Simulation summary

rubidium copper trichloride [P63/mmc] was studied in r2SCAN+rVV10, where its net magnetic moment μ equals 0.20 μB/atom.
U2Fe3Si5 [Ibam] was studied in DFT (r2SCAN), where its net magnetic moment μ equals 0.00 μB/atom.